Simulation summary

When Ir1 Se1 Si1 in P2_1/c is calculated with r²SCAN, the b-axis electron effective mass is 0.37 m0, the m_e* (12° from c*) is 0.48 m0 and the conduction-band effective mass at 12° from the a axis is 0.84 m0. When silver metavanadate in R-3 is calculated with r²SCAN, the electron effective mass in the ab plane is 3.4 m0 and the electron effective mass along the c axis is 6.6 m0. We ran r²SCAN on Th4Cm3O14 in C2/m and found that its b-axis electron effective mass is 4.0 m0, its conduction-band effective mass at 7° from [10−1] is 13 m0 and its m_e* (26° from c*) is 29 m0. When F9 Hg2 Rb3 Zn1 in P-3m1 is calculated with r²SCAN, the electron effective mass in the ab plane is 0.42 m0 and the electron effective mass along the c axis is 0.46 m0. We ran r²SCAN+U on Co1 F6 Li1 Rh1 in P4_2nm and found that its electron effective mass in the ab plane is 3.2 m0 and its electron effective mass along the c axis is 21 m0. When C19H10BrCl3O in P-1 is calculated with r²SCAN+rVV10, the conduction-band effective mass at 5° from [1−1−1] is 2.1 m0, the m_e* at 27° from the (100) plane normal is 4.8 m0 and the conduction-band effective mass at 18° from [01−1] is 40 m0. When C9H13ClN2O6 in P2_1 is calculated with r²SCAN+rVV10, the b-axis electron effective mass is 2.7 m0. We ran r²SCAN on In1 N7 P4 in Pmn2_1 and found that its b-axis electron effective mass is 0.75 m0, its electron effective mass along [100] is 0.75 m0 and its electron effective mass along the c axis is 1.7 m0. When Li4 O5 Os1 in I4/m is calculated with r²SCAN, the electron effective mass in the ab plane is 3.2 m0 and the electron effective mass along the c axis is 18 m0. When Pu2 S6 Sc1 Tl3 in C2/m is calculated with r²SCAN+rVV10, the b-axis electron effective mass is 28 m0. When sodium phosphide in P6_3cm is calculated with r²SCAN, the electron effective mass in the ab plane is 0.16 m0 and the electron effective mass along the c axis is 0.14 m0. We ran r²SCAN on F6 Fr2 Pa1 in P-3m1 and found that its electron effective mass in the ab plane is 8.7 m0 and its electron effective mass along the c axis is 6.8 m0. When Ag1 Br4 Li2 Rb1 in I-42m is calculated with r²SCAN+rVV10, the electron effective mass in the ab plane is 0.41 m0 and the electron effective mass along the c axis is 0.36 m0. We ran r²SCAN on Cs2Cr4O13 in P21/c and found that its electron mass 15° off the c-axis is 26 m0. When Mn5Cr(PO4)6 in P1 is calculated with r²SCAN+U, the conduction-band effective mass at 4° from [1−10] is 0.75 m0 and the conduction-band effective mass at 4° from [110] is 0.91 m0. We ran r²SCAN+rVV10 on Er2 K3 S6 Y1 in C2/m and found that its electron effective mass along [100] is 0.49 m0, its b-axis electron effective mass is 0.49 m0 and its conduction-band effective mass normal to the (001) plane is 0.71 m0. We ran r²SCAN on BiAuO2 in P21/m and found that its m_e* (9° from c*) is 0.21 m0, its b-axis electron effective mass is 0.45 m0 and its conduction-band effective mass at 9° from the a axis is 0.69 m0. When YTeAt in Pmmn is calculated with r²SCAN+rVV10, the b-axis electron effective mass is 0.55 m0, the electron effective mass along [100] is 0.69 m0 and the electron effective mass along the c axis is 1.3 m0. We ran r²SCAN on CsRbTiO3 in C2/c and found that its conduction-band effective mass normal to the (001) plane is 7.6 m0, its electron effective mass along [100] is 20 m0 and its b-axis electron effective mass is 42 m0. When Bi2 Pb1 Po2 S2 in R-3m is calculated with r²SCAN+rVV10, the electron effective mass in the ab plane is 0.082 m0 and the electron effective mass along the c axis is 0.11 m0. We ran r²SCAN+U on Cs1 O8 P2 U1 in C2/m and found that its b-axis electron effective mass is 2.1 m0 and its electron effective mass along [100] is 7.2 m0. We ran r²SCAN+rVV10 on Ca2 K3 S6 U1 in C2/m and found that its b-axis electron effective mass is 6.3 m0, its conduction-band effective mass at 2° from the a axis is 7.6 m0 and its m_e* (2° from c*) is 12 m0. We ran r²SCAN on Cm6WO12 in R-3 and found that its electron effective mass in the ab plane is 8.7 m0 and its electron effective mass along the c axis is 6.3 m0. When Ba1 Pb2 S3 in Immm is calculated with r²SCAN+rVV10, the b-axis electron effective mass is 0.15 m0, the electron effective mass along [100] is 0.64 m0 and the electron effective mass along the c axis is 1.4 m0. When Ca1 Fe2 O8 P2 in C2/c is calculated with r²SCAN+U, the b-axis electron effective mass is 6.4 m0, the m_e* at 15° from the (100) plane normal is 10 m0 and the electron mass 15° off the c-axis is 24 m0. We ran r²SCAN+rVV10 on Cd1 Rb2 Se4 Th1 in P2/m and found that its b-axis electron effective mass is 0.33 m0, its conduction-band effective mass at 13° from [101] is 0.47 m0 and its conduction-band effective mass at 5° from [10−1] is 0.95 m0. We ran r²SCAN+rVV10 on C10H20I8S4 in P-1 and found that its m_e* (15° from c*) is 3.8 m0, its conduction-band effective mass at 20° from [1−10] is 8.9 m0 and its conduction-band effective mass at 10° from [110] is 38 m0. When Cl6 Li1 Rb1 Sb1 in P312 is calculated with r²SCAN+rVV10, the electron effective mass in the ab plane is 4.7 m0 and the electron effective mass along the c axis is 36 m0. We ran r²SCAN on O9 Rb2 Si3 Sn1 in P6_3/m and found that its electron effective mass in the ab plane is 0.50 m0 and its electron effective mass along the c axis is 0.42 m0. When Bi1 Cs2 Li1 in Cmcm is calculated with r²SCAN+rVV10, the electron effective mass along the c axis is 0.19 m0, the electron effective mass along [100] is 0.19 m0 and the b-axis electron effective mass is 0.20 m0. We ran r²SCAN+rVV10 on CsKLiBi in R3m and found that its electron effective mass in the ab plane is 0.12 m0 and its electron effective mass along the c axis is 0.19 m0. When O6 Ta1 V2 in P1 is calculated with r²SCAN+U, the conduction-band effective mass at 5° from the a axis is 1.9 m0, the electron effective mass at 12° from the normal to the ac plane is 11 m0 and the m_e* (9° from c*) is 19 m0.